Computed values

trigonal barium titanium cobalt arsenide (Ba3TiCo11As36) (space group P-3)
functional: DFT-r2SCAN
calculated band gap: 0.00 eV

Ba2Sr2ZrW3O6N6 (space group R-3m)
functional: r2SCAN+rVV10
formation energy: -2.13 eV/atom

orthorhombic magnesium tantalum fluoride (MgTaF7) (space group Imma)
functional: r2SCAN+rVV10
density: 4.19 g/cm³
energy above competing phases: 52 meV/atom
cohesive energy: 5.41 eV/atom

cubic lead technetium oxide (PbTcO3) (space group Fd-3m)
functional: DFT-r2SCAN
largest atomic moment: 1.45 μB
magnetisation: 0.42 T
size of the spin polarisation at Fermi level: 96 %
lead of parallel spins over the best other order: 13 meV per magnetic atom

Al2TeO6 (space group Pbcn)
functional: DFT-r2SCAN
bulk modulus: 229 GPa

rhombohedral Ge31ReTe8Se24 (space group R3m)
functional: r2SCAN+rVV10
remark: the magnetic order is undecided
magnetic moment: 0.02 μB/atom

orthorhombic strontium lanthanum gallium oxide (SrLaGa3O7) (space group Cmm2), (111) surface plane
functional: DFT-r2SCAN
surface energy: 1.18 J/m2

tetragonal MgGeAs2 (magnesium germanium arsenide) (space group I-42d)
functional: DFT-HSE06
calculated band gap: 1.50 eV

CuMg3AlS5 (space group R3m)
functional: DFT-HSE06
calculated band gap: 1.11 eV

trigonal yttrium bismuth iridium oxide (Y5Bi18IrO36) (space group P-3)
functional: DFT-r2SCAN
volume: 17.0 Å³/atom

CaTi3O7 (space group Pnma)
functional: the study of doping limits (r2SCAN, against HSE06's band edges)
n-type doping limit below the conduction-band bottom: -0.09 eV
p-type doping limit above the valence-band top: 1.83 eV

Sb7Te (space group R-3m), (10-11) surface
functional: r2SCAN+rVV10
surface energy: 0.36 J/m2

trigonal barium magnesium chloride (Ba2MgCl6) (space group P-3), (10-11) surface plane
functional: r2SCAN+rVV10
surface energy: 0.43 J/m2

cubic Cu3TaTe4 (copper tantalum telluride) (space group P-43m)
functional: DFT-HSE06
calculated least direct gap: 2.32 eV
calculated band gap with spin-orbit coupling: 1.74 eV
density: 6.69 g/cm³
energy above competing phases: -100 meV/atom

rhombohedral yttrium nickel sulfide (Y2Ni2S) (space group R-3m)
functional: DFT-PBEsol
calculated band gap: 0.00 eV

monoclinic In3AlN4H2Cl2 (space group P2_1/m)
functional: HSE06+D3
formation energy: -0.60 eV/atom